Task: estimate the r²SCAN with HSE06 band edges result for an As-on-vanadium antisite (As_V) in Ag₂VO₆As in P1̄, No. 2 (in the growth that favours it most) (remark: further charges may be stable).
Answer: defect formation energy at mid-gap 0.86 eV

Q: What does r²SCAN with HSE06 band edges give for Y-site vanadium in YLa₃O₆ in R3̄, No. 148 (site 3a at 0 0 0, in the growth that favours it most)?
A: The defect formation energy at mid-gap is 0.39 eV.

Q: What does r²SCAN with HSE06 band edges give for a native Ba interstitial (Baᵢ) in Au₂BaO₄ in I4₁/a, No. 88 (in equilibrium with the phases into which the crystal would decompose) (remark: further charges may be stable)?
A: The defect formation energy at mid-gap is 5.50 eV.

Task: estimate the r²SCAN with HSE06 band edges result for an O-on-F antisite (O_F) in Pr₅Si₂O₁₇Se₃F in P1̄, No. 2 (in the growth that favours it most).
Answer: defect formation energy at mid-gap -0.32 eV

Q: What does r²SCAN with HSE06 band edges give for a Hf-on-Ba antisite (Hf_Ba) in HfBaN₂ in P4/nmm, No. 129 (in the growth that favours it most) (remark: further charges may be stable)?
A: The defect formation energy at mid-gap is 1.07 eV.

Q: What does r²SCAN with HSE06 band edges give for Sn-site Al (Al_Sn) in Sn₃GeO₈ in Immm, No. 71 (site 4f at 0.25 0.5 0, in the growth that favours it most)?
A: The defect formation energy at mid-gap is 1.48 eV.

Task: estimate the r²SCAN with HSE06 band edges result for W on Ta's site in Zn2TaN3 in Cmc21 (in equilibrium with the phases into which the crystal would decompose).
Answer: defect formation energy at mid-gap 0.27 eV

Q: What does r²SCAN with HSE06 band edges give for Mn on Cu's site in Cu2GaAlSe2S2 in C2 (site 2a at 0 0 0, in the growth that favours it most)?
A: The defect formation energy at mid-gap is 0.49 eV.

Task: estimate the r²SCAN with HSE06 band edges result for Al on Zr's site in BaZrO3 in I4/mcm (in the growth that favours it most).
Answer: defect formation energy at mid-gap 0.42 eV

Task: estimate the r²SCAN+rVV10 with HSE06 band edges result for Te on Ta's site in Ta6O13(TeO3)2 in P63/m (in the growth that favours it most).
Answer: defect formation energy at mid-gap 0.62 eV

Q: What does r²SCAN with HSE06 band edges give for interstitial Bi in Bi2W2O9 in Pbcn (in the growth that favours it most)?
A: The defect formation energy at mid-gap is -0.97 eV.

Task: estimate the r²SCAN with HSE06 band edges result for Al on Ge's site in Zn2GeSiN4 in P21 (in equilibrium with the phases into which the crystal would decompose) (remark: further charges may be stable).
Answer: defect formation energy at mid-gap 0.84 eV

Task: estimate the r²SCAN with HSE06 band edges result for O-site F (F_O) in vanadia (V₂O₅) in Cc, No. 9 (site 4a at 0.39 0.24 0.61, in the growth that favours it most) (remark: further charges may be stable).
Answer: defect formation energy at mid-gap -0.72 eV

Task: estimate the r²SCAN+rVV10 with HSE06 band edges result for Mn on Sc's site in ScSb3Te6 in R-3m (in the growth that favours it most) (remark: further charges may be stable).
Answer: defect formation energy at mid-gap -0.10 eV

Q: What does r²SCAN with HSE06 band edges give for Ti-site Ta (Ta_Ti) in brookite titanium(IV) oxide in Pbca, No. 61 (in the growth that favours it most) (remark: further charges may be stable)?
A: The defect formation energy at mid-gap is -1.42 eV.

Task: estimate the r²SCAN with HSE06 band edges result for W-site Nb (Nb_W) in MoWO₆ in Amm2, No. 38 (in the growth that favours it most).
Answer: defect formation energy at mid-gap 1.13 eV

Task: estimate the r²SCAN with HSE06 band edges result for a Ga-on-Mg antisite (Ga_Mg) in Ga₂MgSiN₄ in I4̄2m, No. 121 (in the growth that favours it most).
Answer: defect formation energy at mid-gap -0.73 eV

Q: What does r²SCAN with HSE06 band edges give for a native F interstitial (Fᵢ) in lithium hexafluorohafnate (Li₂HfF₆) in P3̄1m, No. 162 (in the growth that favours it most)?
A: The defect formation energy at mid-gap is 0.11 eV.

Task: estimate the r²SCAN with HSE06 band edges result for Ge-site Al (Al_Ge) in K2NiF4-type dicalcium germanate (in the growth that favours it most) (remark: further charges may be stable).
Answer: defect formation energy at mid-gap -1.10 eV

Q: What does r²SCAN with HSE06 band edges give for a native Sr interstitial (Srᵢ) in tristrontium tungstate (Sr₃WO₆) in R3̄, No. 148 (in the growth that favours it most) (remark: further charges may be stable)?
A: The defect formation energy at mid-gap is 0.65 eV.

Task: estimate the r²SCAN+rVV10 with HSE06 band edges result for Ca on K's site in C12H16CaK2N12O16 in C2/m (in equilibrium with the phases into which the crystal would decompose) (remark: further charges may be stable).
Answer: defect formation energy at mid-gap 1.23 eV

Task: estimate the r²SCAN with HSE06 band edges result for Bi-site Pb (Pb_Bi) in tetragonal zircon bismuth orthovanadate (in the growth that favours it most).
Answer: defect formation energy at mid-gap 0.46 eV

Q: What does r²SCAN with HSE06 band edges give for Ti on La's site in La2TiO5 in Pnma (site 4c at 0.1 0.25 0.22, in the growth that favours it most)?
A: The defect formation energy at mid-gap is 0.74 eV.

Task: estimate the r²SCAN with HSE06 band edges result for N-site O (O_N) in Al₇BN₈ in Cm, No. 8 (site 2a at 0.42 0 0.67, in the growth that favours it most) (remark: further charges may be stable).
Answer: defect formation energy at mid-gap -0.59 eV